Simulation summary

- thermal ALD of Rh on the Rh(211) surface from alternating pulses of [RhCl(PF₃)₂]2 and O₂, doses: 10 Pa for 2 s then 100 Pa for 10 s, with 5 s purges: a mean-field microkinetic model on optB88-vdW//rev-vdW-DF2 (worse than guessing on published processes) (remark: this model missed its lab check; every site acts as a step edge in the model; crowding rests on a rough rule; saturation is unsure, as dense layers rebuild the surface; unlimited, CVD-like growth from an endless supply of gas, with solid RhO2 favoured) net Rh GPC at 400 °C 18 atoms/nm²